Calculated properties

RPBE run on S at the Σ5 (001) twist grain boundary in fcc Cu, one solute atom per 0.64 nm² (remark: the same calculation in r2SCAN missed its lab check) finished: min E_seg vs. substitutional solute in bulk Cu (E_seg < 0: segregation favored) = -0.58 eV